Calculated properties

chromium nitride (Cr3N4) (P-3m1) by r²SCAN → total magnetic moment per atom 0.00 μB per atom
AcWN3 (P4mm) by HSE06 → cell volume per atom 13.4 Å³/atom
sodium lanthanum titanium oxide (NaLaTi2O6) (Pmn2_1) by r²SCANh → total magnetic moment per atom 0.00 μB per atom
cadmium titanium telluride (Cd14TiTe16) (P-42m), (001) face by r²SCAN (remark: may be polar) → γ_surf 0.65 J/m2
Pd5Be4P (Amm2), (001) surface by RPBE → RPBE-calculated hydrogen adsorption energy ΔE_H* -0.39 eV, RPBE-calculated sulfur adsorption energy ΔE_S* -1.67 eV, DFT-RPBE ΔΔE_ads(H − S) 1.28 eV
cadmium vanadium fluoride (CdV7F16) (Immm) by r²SCAN+U (remark: the magnetic order is undecided) → max. atomic moment 2.30 μB, volume magnetization μ0M 0.11 T, energetic preference for ferromagnetism over the lowest-lying alternative ordering -3 meV per magnetic atom
ScO (Fm-3m) by r²SCAN → total magnetic moment per atom 0.00 μB per atom
Rb2GdScO4 (P2/c) by HSE06 → ΔEf -2.70 eV/atom
intermetallic YZrRe3Os (R3m), (11-23) face by r²SCAN → γ_surf 2.64 J/m2
tantalum iridium boride (TaIrB3) (Cmcm), (101) face by r²SCAN → γ_surf 1.81 J/m2
ZnCrO4 (Cmcm) by r²SCAN+rVV10 → total magnetic moment per atom 0.00 μB per atom
NdB3C3 (Pm-3n), (211) face by r²SCAN → γ_surf 0.83 J/m2
yttrium zinc telluride (Y2ZnTe4) (Pnma), (101) face by r²SCAN → ionization energy 5.38 eV
HgMgAgTlS4 (I-4), (100) face by r²SCAN → γ_surf 0.47 J/m2
CuAlTe2 (Pmc21) by r²SCAN → shear elastic modulus 27 GPa, Young's modulus 69 GPa
magnesium gold hafnium oxide (MgAu2HfO4) (C2/c) by r²SCAN → ΔEf -2.15 eV/atom